Compound, Space group, Method, Calculated bandgap energy [eV]
Zr2TiNi, P4mm, DFT (r2SCAN), 0.0
Cs₄AsI, "R3̄m, No. 166", hybrid DFT (HSE06), 0.4